Calculated properties

Mg2Ni3As (R-3m), Cu substituting for Ni, 1 in 12
functional: DFT (PBEsol)
substitution energy E_sub: 0.51 eV

B1 InN, In-site Hg, 1 in every 16 substituted
functional: DFT (r2SCAN)
substitution energy E_sub: 3.36 eV

Al4PdSi (R-3m, No. 166), Al-site Ga (4-fold site), 1 in every 16 substituted
functional: DFT (r2SCAN)
remark: doubtful
substitution energy E_sub: 0.13 eV

ZnAg4Mg2Ba (R-3m, No. 166), Ag-site Pt (13-fold site), 1 in every 16 substituted
functional: r²SCAN+SOC
remark: doubtful: it includes the strain energy of another functional's geometry
substitution energy E_sub: -1.13 eV

ZrTe, Te-site Se in a sheet, 1 in every 18 substituted
functional: DFT (PBEsol)
remark: doubtful
substitution energy E_sub: -0.73 eV

Ga2Ru2Sc (P4/mbm, No. 127), Ga-site Cd, 1 in every 12 substituted
functional: hybrid DFT (HSE06)
substitution energy E_sub: 1.46 eV

Ru2Al3 (I4/mmm), Nb substituting for Ru, 1 in 10
functional: hybrid DFT (HSE06)
remark: doubtful: it includes the strain energy of another functional's geometry
substitution energy E_sub: 2.12 eV

InRu3Zr2 (P4/mmm, No. 123), Ru-site Ni (next to 6 Ru and 8 Zr), 1 in every 12 substituted
functional: hybrid DFT (HSE06)
substitution energy E_sub: 0.97 eV